First-principles data

* Ga6AlP6As (R3m), under an applied pressure of 2 GPa: r2SCAN meta-GGA mean atomic volume 20.2 Å³ per atom
* C14H18Br2At2N2 (P-1), under uniaxial strain of -0.75% in the [100] direction: DFT (PBEsol) (remark: doubtful: the cell isn't fully relaxed) mean atomic volume 13.2 Å³ per atom
* Ti2FeIr2PdZn2 (P-4m2): r2SCAN meta-GGA mean atomic volume 13.7 Å³ per atom
* CsRbPdSi2 (P3m1): HSE06 hybrid DFT mean atomic volume 43.8 Å³ per atom
* CTe2 (Cmce): r2SCAN+D3(BJ) mean atomic volume 34.2 Å³ per atom
* Al3Y3AgCuHg (P-6): PET-MAD-S 1.6 (machine-learned potential) mean atomic volume 21.1 Å³ per atom
* FeV3P4 (Pm): PET-OMat-S (machine-learned potential) mean atomic volume 13.0 Å³ per atom
* In2AlP3 (C2/m): r2SCAN meta-GGA mean atomic volume 19.8 Å³ per atom
* TiPbSe (P4/nmm): r2SCAN meta-GGA mean atomic volume 22.0 Å³ per atom
* Ti3FeRh2 (P4/mmm): MS-B86bl mean atomic volume 14.1 Å³ per atom
* Zn2HgS2Te (I-4m2), under an applied pressure of 1.5 GPa: Stillinger-Weber (force field) mean atomic volume 24.1 Å³ per atom
* Ca3SnF2 (Cmcm), under an applied pressure of 1.5 GPa: r2SCAN meta-GGA mean atomic volume 22.3 Å³ per atom